Calculated properties

r2SCAN+rVV10 predicts that CsPuSn₂Br₈ in P1̄ has a conduction-band effective mass of 28.00 mₑ. r2SCAN+rVV10 predicts that NiC₂N₂H₄S₄ in P2₁/c has a conduction-band effective mass of 5.30 mₑ. DFT (r2SCAN) gives RhSbAs in P21/c a conduction-band effective mass of 0.36 mₑ. r2SCAN+rVV10 predicts that CsI₂Br in Pnma has a conduction-band effective mass of 2.30 mₑ.